Computed values

## zinc(II) oxide (ZnO), Rh_Zn, charge +2, spin 1/2, about Cs symmetry, nucleus: Zn with 4 O at 1.94 to 2.06 Å, 3.42 Å from the atom with the most spin, mean of 2 alike
hybrid DFT (HSE06) results
remark: the isotropic part lacks core polarization
principal ⁶⁷Zn hyperfine value (smallest in size): 1.89 MHz
principal ⁶⁷Zn hyperfine value (middle in size): 2.29 MHz
principal ⁶⁷Zn hyperfine value (largest in size): 4.20 MHz